Calculated properties

W2Mo2Se6TeS (P3m1) by PBE+D3(BJ) => volume 20 Å^3/atom